carbon in Fd-3m, No. 227, Mg–Si defect pair (MgC–SiC), charge 0, atom: C with 3 C at 1.52 to 1.54 Å and 1 Si at 1.82 Å, 1.8 Å from the defect; HSE06 ΔSCF on r2SCAN geometries (remark: such values missed their lab check; one k-point can split like atoms by about 0.3 eV); core-level C 1s binding-energy shift (relative to the perfect crystal): -1.59 eV
amorphous SiO2 bearing 4.1 OH groups per square nanometer, C atom (in a molecule with no bond to the surface; bonded to O and 2 C; one of 2 alike) of intact adsorbed hexafluoroacetylacetone (enol), surface concentration Γ = 0.69 nm⁻²; PBEsol ΔSCF on r2SCAN+rVV10 geometries (remark: not checked against measurements; one small patch, and a learned potential made the glass; the surface is metastable, as it has a lower form); core-level C 1s binding-energy shift (relative to C bonded to O and 2 C in gaseous Hhfac, a mean over 2 such atoms): -0.68 eV
(0001) surface of β-Si3N4 with NH2 and NH coverages of 6.0 and 6.0 nm⁻², C atom (in C12H29N3Ta; bonded to 2 H, N and C; one of 4 alike) of the adsorbed product of the step N-H* + Ta(NtBu)(NEt2)3 → N-Ta(NtBu)(NEt2)2* + HNEt2, surface concentration Γ = 0.67 nm⁻²; HSE06 ΔSCF on r2SCAN+rVV10 geometries (remark: not checked against measurements; the product may have lower forms); core-level C 1s binding-energy shift (relative to C bonded to 2 H, N and C in gaseous Ta(NtBu)(NEt2)3, a mean over 6 such atoms): -0.82 eV
pristine Ir(111), C atom (bonded to 3 H and C) of intact adsorbed (1,3-cyclohexadiene)(methylcyclopentadienyl)iridium, surface concentration Γ = 0.98 nm⁻²; RPBE ΔSCF on r2SCAN+rVV10 geometries (remark: not checked against measurements; partly dissociated, with a bond stretched by over 18%); core-level C 1s binding-energy shift (relative to C bonded to 3 H and C in gaseous Ir(MeCp)(chd), after adding the adsorbate-free surface's work function): -0.92 eV